Calculated properties

Task: estimate the rev-vdW-DF2 result for O in place of one Ir atom 4.4 Å below the Ir(111) surface (O relaxes off the site).
Answer: perpendicular height of oxygen measured from the outermost atoms of the clean surface -4.73 Å, shift of O from its lattice site 1.10 Å, d_min(O–Ir) 2.02 Å, atoms-in-molecules (AIM) charge of oxygen -0.75 e and maximum displacement of the host atoms 0.11 Å